DFT results

MnNb2S4Se2 (space group P3m1), spins alternating (10-10) planes | r2SCAN+rVV10 (remark: doubtful: it includes the strain energy of another functional's geometry) | energy relative to the FM-initialized state -83.82 meV per Mn atom
CoPd5 (space group R32, #155), at 12 GPa | PBEsol+SOC | net spin moment 0.63 μ_B/atom
S3Se5VW3 (space group P3m1, #156) | r2SCAN+D3(BJ) | average DOS within approximately ±0.4 eV of the Fermi level 0.182 states/eV per atom | spin polarization near the Fermi level -18.64 % | largest atomic spin magnetic moment 1.070 μ_B
Al2As4In4PSb (space group Cm, #8) | MACE-MPA-0 (machine-learned potential) | E_form -0.28 eV atom⁻¹
NiAg4 (space group Immm) | HSE06 | E_form 0.18 eV atom⁻¹
Co3Cr2Ir3 (space group Fmmm, #69), +1.5% uniaxial strain along [100] | SOGGA (remark: doubtful) | average DOS within approximately ±0.2 eV of the Fermi level 1.001 states/eV per atom | spin polarization near the Fermi level 27.84 % | largest atomic spin magnetic moment 1.608 μ_B
Ca2MnS3 (space group C2/m, #12), at 4 GPa | PBEsol | largest atomic spin magnetic moment 4.140 μ_B
body-centered cubic sulfur hexafluoride, at 4 GPa | HSE06+D3 (remark: doubtful: two programs disagree under rev-vdW-DF2) | relative change in volume ΔV/V_0 -15.38 %
SeSnTeZn (space group P3m1, #156), on the lattice of CdSnSeTe | HSEsol | calculated lowest direct band-gap energy E_dir 0.434 eV
Bi2GeLa (space group P4/mmm, #123) | PET-OMat-S (machine-learned potential) | B_0 58 GPa
O6Pb2ScTa (space group P4/mmm, #123) | LDA (remark: doubtful: it includes the strain energy of another functional's geometry) | E_form -2.63 eV atom⁻¹
Ba2CoO6Os (space group Fm-3m, #225) | PBEsol+SOC (remark: not the ground state) | average DOS within approximately ±0.2 eV of the Fermi level 0.801 states/eV per atom | largest atomic spin magnetic moment 2.576 μ_B | maximum absolute m_orb over all atomic sites 0.217 μ_B